First-principles data

Formula & Space group & System & Functional & Total magnetic moment per atom [μ_B/atom] \\
\hline
BaLa2FeO6 & R-3, rhombohedral & - & rSCAN & 0.20 \\
VW3Se7Te & P3m1, trigonal & - & PBEsol+SOC & 0.07 \\
Li3CuBr6 & R3, rhombohedral & - & BEEF-vdW & 0.20 \\
Co4PtRh3 & R3m & on the lattice of Co4PtMn3 & r2SCAN & 1.33 \\